3C-SiC:NV⁻ (Ge cap, strain (+1, +1, 0)%, 1.8% C-13, 1.8% Si-29) by r2SCAN hyperfine tensors in a cluster-correlation expansion → Ramsey time T2* 0.913 µs, Hahn-echo time T2 1.81 ms